First-principles data

ordered MgSe0.2Te0.8 [I-4m2, no. 119], -3% biaxial strain in the (001) plane
functional: r2SCAN
E_strain: 7.656 meV/atom
half-trace of the in-plane stress tensor (compression negative): -1.316 GPa